{"formula": "AgGa14Mg", "sg": "P4/mmm, no. 123", "xc": "DFT (r2SCAN)", "Ag 4d orbital occupancy per atom": 9.7, "E_F-referenced center of mass of the occupied Ag 4d partial DOS [eV]": -5.41, "Ga 4s orbital occupancy per atom": 1.2, "E_F-referenced center of mass of the occupied Ga 4s partial DOS [eV]": -5.34, "Ga 4p orbital occupancy per atom": 1.9, "E_F-referenced center of mass of the occupied Ga 4p partial DOS [eV]": -4.37}
{"formula": "BaSe3SrZn", "sg": "Pnma, no. 62", "xc": "r2SCAN+rVV10", "Ba 5p orbital occupancy per atom": 6.0, "occupied Ba 5p band centre relative to the VBM [eV]": -12.07, "Zn 3d orbital occupancy per atom": 10, "occupied Zn 3d band centre relative to the VBM [eV]": -6.33, "Se 4p orbital occupancy per atom": 5.4, "occupied Se 4p band centre relative to the VBM [eV]": -1.53}
{"formula": "CLa3Mg", "sg": "C2/m, no. 12", "xc": "DFT (r2SCAN)", "La 5d orbital occupancy per atom": 2.3, "E_F-referenced center of mass of the occupied La 5d partial DOS [eV]": -1.39, "La 4f orbital occupancy per atom": 0.1, "E_F-referenced center of mass of the occupied La 4f partial DOS [eV]": -1.26, "C 2p orbital occupancy per atom": 3.1, "E_F-referenced center of mass of the occupied C 2p partial DOS [eV]": -1.83}
{"formula": "BaSr2Mg2Ga2", "sg": "R-3m", "xc": "DFT (r2SCAN)", "Ba 5p orbital occupancy per atom": 6.0, "E_F-referenced center of mass of the occupied Ba 5p partial DOS [eV]": -14.04, "Ga 4s orbital occupancy per atom": 1.6, "E_F-referenced center of mass of the occupied Ga 4s partial DOS [eV]": -5.68, "Ga 4p orbital occupancy per atom": 3.8, "E_F-referenced center of mass of the occupied Ga 4p partial DOS [eV]": -1.04}
{"formula": "La6NiIr2", "sg": "P21/c", "xc": "DFT (r2SCAN)", "Ir 5d orbital occupancy per atom": 8.0, "E_F-referenced center of mass of the occupied Ir 5d partial DOS [eV]": -2.67}
{"formula": "RhTiZn2", "sg": "F-43m, no. 216", "xc": "DFT (r2SCAN)", "Ti 3d orbital occupancy per atom": 3.1, "E_F-referenced center of mass of the occupied Ti 3d partial DOS [eV]": -1.87, "Rh 4d orbital occupancy per atom": 8.5, "E_F-referenced center of mass of the occupied Rh 4d partial DOS [eV]": -2.73, "Zn 3d orbital occupancy per atom": 10, "E_F-referenced center of mass of the occupied Zn 3d partial DOS [eV]": -7.43}
{"formula": "barium perchlorate", "sg": "Fddd, no. 70", "xc": "DFT (r2SCAN)", "Ba 5p orbital occupancy per atom": 6.0, "occupied Ba 5p band centre relative to the VBM [eV]": -10.27, "Cl 3p orbital occupancy per atom": 1.4, "occupied Cl 3p band centre relative to the VBM [eV]": -7.26, "O 2p orbital occupancy per atom": 4.7, "occupied O 2p band centre relative to the VBM [eV]": -2.77}
{"formula": "Ce2Co3Ge5", "sg": "Ibam, no. 72", "xc": "DFT (r2SCAN)", "Ce 5d orbital occupancy per atom": 2.5, "E_F-referenced center of mass of the occupied Ce 5d partial DOS [eV]": -2.98, "Ce 4f orbital occupancy per atom": 1.1, "E_F-referenced center of mass of the occupied Ce 4f partial DOS [eV]": -0.61, "Co 3d orbital occupancy per atom": 7.9, "E_F-referenced center of mass of the occupied Co 3d partial DOS [eV]": -1.74}
{"formula": "C12H8Cl2CuN4", "sg": "P21/c, no. 14", "xc": "r2SCAN+rVV10", "H 1s orbital occupancy per atom": 0.7, "occupied H 1s band centre relative to the VBM [eV]": -6.49, "Cl 3p orbital occupancy per atom": 5.6, "occupied Cl 3p band centre relative to the VBM [eV]": -1.78}
{"formula": "AgPdAsO6", "sg": "P-31c", "xc": "DFT (r2SCAN)", "Ag 4d orbital occupancy per atom": 9.2, "occupied Ag 4d band centre relative to the VBM [eV]": -3.52, "Pd 4d orbital occupancy per atom": 7.8, "occupied Pd 4d band centre relative to the VBM [eV]": -4.13, "As 4s orbital occupancy per atom": 0.7, "occupied As 4s band centre relative to the VBM [eV]": -9.48}
{"formula": "CuGaY", "sg": "Pnma, no. 62", "xc": "DFT (r2SCAN)", "Y 4d orbital occupancy per atom": 2.1, "E_F-referenced center of mass of the occupied Y 4d partial DOS [eV]": -2.29, "Cu 3d orbital occupancy per atom": 9.7, "E_F-referenced center of mass of the occupied Cu 3d partial DOS [eV]": -3.21, "Ga 4s orbital occupancy per atom": 1.2, "E_F-referenced center of mass of the occupied Ga 4s partial DOS [eV]": -6.46}
{"formula": "CSTi2 MAX phase", "xc": "DFT (r2SCAN)", "Ti 3d orbital occupancy per atom": 2.8, "E_F-referenced center of mass of the occupied Ti 3d partial DOS [eV]": -3.22, "C 2p orbital occupancy per atom": 3.4, "E_F-referenced center of mass of the occupied C 2p partial DOS [eV]": -3.68, "S 3p orbital occupancy per atom": 4.7, "E_F-referenced center of mass of the occupied S 3p partial DOS [eV]": -5.16}
{"formula": "Ag3F7Pd", "sg": "Cm, no. 8", "xc": "DFT (r2SCAN)", "Ag 4d orbital occupancy per atom": 9.8, "occupied Ag 4d band centre relative to the VBM [eV]": -1.39, "Pd 4d orbital occupancy per atom": 7.7, "occupied Pd 4d band centre relative to the VBM [eV]": -4.40, "F 2p orbital occupancy per atom": 5.6, "occupied F 2p band centre relative to the VBM [eV]": -4.28}
{"formula": "Y3Ag4Ge4", "sg": "Immm", "xc": "DFT (r2SCAN)", "Ge 4p orbital occupancy per atom": 3.3, "E_F-referenced center of mass of the occupied Ge 4p partial DOS [eV]": -2.86}
{"formula": "Co2Ge2LaMg", "sg": "P4mm, no. 99", "xc": "DFT (r2SCAN)", "Ge 4s orbital occupancy per atom": 1.4, "E_F-referenced center of mass of the occupied Ge 4s partial DOS [eV]": -9.08, "Ge 4p orbital occupancy per atom": 3.3, "E_F-referenced center of mass of the occupied Ge 4p partial DOS [eV]": -3.21}
{"formula": "CsF6Rb2Tl3", "sg": "C2/m, no. 12", "xc": "DFT (r2SCAN)", "Cs 5p orbital occupancy per atom": 5.9, "occupied Cs 5p band centre relative to the VBM [eV]": -6.53, "Rb 4p orbital occupancy per atom": 5.9, "occupied Rb 4p band centre relative to the VBM [eV]": -8.80, "Tl 6s orbital occupancy per atom": 1.8, "occupied Tl 6s band centre relative to the VBM [eV]": -2.63}
{"formula": "Co2Ir3", "sg": "R-3m, no. 166", "xc": "DFT (r2SCAN)", "Co 3d orbital occupancy per atom": 7.7, "E_F-referenced center of mass of the occupied Co 3d partial DOS [eV]": -2.72, "Ir 5d orbital occupancy per atom": 7.9, "E_F-referenced center of mass of the occupied Ir 5d partial DOS [eV]": -3.78}
{"formula": "Co6PbY12", "sg": "Im-3, no. 204", "xc": "DFT (r2SCAN)", "Y 4d orbital occupancy per atom": 2.1, "E_F-referenced center of mass of the occupied Y 4d partial DOS [eV]": -1.48, "Co 3d orbital occupancy per atom": 7.9, "E_F-referenced center of mass of the occupied Co 3d partial DOS [eV]": -1.77, "Pb 6s orbital occupancy per atom": 1.5, "E_F-referenced center of mass of the occupied Pb 6s partial DOS [eV]": -8.79}
{"formula": "Cl4GaHgIn", "sg": "C2/m, no. 12", "xc": "r2SCAN+rVV10", "Hg 5d orbital occupancy per atom": 10, "occupied Hg 5d band centre relative to the VBM [eV]": -5.03, "In 5s orbital occupancy per atom": 1.9, "occupied In 5s band centre relative to the VBM [eV]": -2.37, "In 5p orbital occupancy per atom": 0.9, "Ga 4s orbital occupancy per atom": 0.9}
{"formula": "BaGaPt2", "sg": "P63/mmc, no. 194", "xc": "DFT (r2SCAN)", "Ba 5p orbital occupancy per atom": 6.0, "E_F-referenced center of mass of the occupied Ba 5p partial DOS [eV]": -13.58, "Pt 5d orbital occupancy per atom": 9.2, "E_F-referenced center of mass of the occupied Pt 5d partial DOS [eV]": -3.07, "Ga 4s orbital occupancy per atom": 1.3, "E_F-referenced center of mass of the occupied Ga 4s partial DOS [eV]": -6.94}
{"formula": "CuIr4Si3Y2", "sg": "P-4m2, no. 115", "xc": "DFT (r2SCAN)", "Y 4d orbital occupancy per atom": 2.0, "E_F-referenced center of mass of the occupied Y 4d partial DOS [eV]": -3.11, "Ir 5d orbital occupancy per atom": 8.2, "E_F-referenced center of mass of the occupied Ir 5d partial DOS [eV]": -3.42, "Cu 3d orbital occupancy per atom": 9.7, "E_F-referenced center of mass of the occupied Cu 3d partial DOS [eV]": -3.25}
{"formula": "TlGaSi3O8", "sg": "P-1", "xc": "DFT (r2SCAN)", "Ga 4p orbital occupancy per atom": 0.8, "occupied Ga 4p band centre relative to the VBM [eV]": -3.78, "Si 3p orbital occupancy per atom": 0.9, "occupied Si 3p band centre relative to the VBM [eV]": -4.70, "O 2p orbital occupancy per atom": 5.1, "occupied O 2p band centre relative to the VBM [eV]": -2.79}
{"formula": "OSc2Si2Y2", "sg": "I4/mmm, no. 139", "xc": "DFT (r2SCAN)", "Y 4d orbital occupancy per atom": 2.0, "E_F-referenced center of mass of the occupied Y 4d partial DOS [eV]": -2.32, "Sc 3d orbital occupancy per atom": 1.8, "E_F-referenced center of mass of the occupied Sc 3d partial DOS [eV]": -3.08, "Si 3p orbital occupancy per atom": 3.4, "E_F-referenced center of mass of the occupied Si 3p partial DOS [eV]": -2.43}
{"formula": "Cu2GaMnTe4", "sg": "I-42m, no. 121", "xc": "r2SCAN+rVV10", "Ga 4p orbital occupancy per atom": 1.9, "Te 5s orbital occupancy per atom": 1.8, "E_F-referenced center of mass of the occupied Te 5s partial DOS [eV]": -11.36, "Te 5p orbital occupancy per atom": 4.6, "E_F-referenced center of mass of the occupied Te 5p partial DOS [eV]": -2.85}
{"formula": "Al2CoIr2LiTi2", "sg": "P-4m2, no. 115", "xc": "DFT (r2SCAN)", "Ti 3d orbital occupancy per atom": 2.9, "E_F-referenced center of mass of the occupied Ti 3d partial DOS [eV]": -2.29, "Co 3d orbital occupancy per atom": 7.8, "E_F-referenced center of mass of the occupied Co 3d partial DOS [eV]": -2.22, "Ir 5d orbital occupancy per atom": 8.1, "E_F-referenced center of mass of the occupied Ir 5d partial DOS [eV]": -3.37}
{"formula": "HgOsO4", "sg": "C2/c", "xc": "r2SCAN+rVV10", "Hg 5d orbital occupancy per atom": 10, "E_F-referenced center of mass of the occupied Hg 5d partial DOS [eV]": -6.54, "Os 5d orbital occupancy per atom": 4.7, "E_F-referenced center of mass of the occupied Os 5d partial DOS [eV]": -8.28, "O 2p orbital occupancy per atom": 4.6, "E_F-referenced center of mass of the occupied O 2p partial DOS [eV]": -5.51}
{"formula": "InNb12Pt3", "sg": "Pmmm, no. 47", "xc": "DFT (r2SCAN)", "Nb 4d orbital occupancy per atom": 4.2, "E_F-referenced center of mass of the occupied Nb 4d partial DOS [eV]": -2.22, "Pt 5d orbital occupancy per atom": 8.7, "E_F-referenced center of mass of the occupied Pt 5d partial DOS [eV]": -4.38, "In 5s orbital occupancy per atom": 1.0, "E_F-referenced center of mass of the occupied In 5s partial DOS [eV]": -6.78}
{"formula": "LuO7P2Rb", "sg": "P21/c, no. 14", "xc": "DFT (r2SCAN)", "P 3p orbital occupancy per atom": 1.1, "occupied P 3p band centre relative to the VBM [eV]": -5.03, "O 2p orbital occupancy per atom": 5.0, "occupied O 2p band centre relative to the VBM [eV]": -2.63}
{"formula": "O17V9", "sg": "P1, no. 1", "xc": "r2SCAN+U", "V 3d orbital occupancy per atom": 3.0, "occupied V 3d band centre relative to the VBM [eV]": -3.76, "O 2p orbital occupancy per atom": 4.9, "occupied O 2p band centre relative to the VBM [eV]": -4.64}
{"formula": "GaNiTa4", "sg": "P4/mcc, no. 124", "xc": "DFT (r2SCAN)", "Ga 4p orbital occupancy per atom": 2.6, "E_F-referenced center of mass of the occupied Ga 4p partial DOS [eV]": -3.47}
{"formula": "Ba3Mg2Sn9", "sg": "Immm", "xc": "DFT (r2SCAN)", "Ba 5p orbital occupancy per atom": 6.0, "E_F-referenced center of mass of the occupied Ba 5p partial DOS [eV]": -14.52, "Sn 5s orbital occupancy per atom": 1.6, "E_F-referenced center of mass of the occupied Sn 5s partial DOS [eV]": -7.31, "Sn 5p orbital occupancy per atom": 3.0, "E_F-referenced center of mass of the occupied Sn 5p partial DOS [eV]": -2.79}
{"formula": "Ba6I3SbSe2", "sg": "C2/m, no. 12", "xc": "r2SCAN+rVV10", "Se 4p orbital occupancy per atom": 5.4, "E_F-referenced center of mass of the occupied Se 4p partial DOS [eV]": -3.85, "I 5p orbital occupancy per atom": 5.7, "E_F-referenced center of mass of the occupied I 5p partial DOS [eV]": -5.53}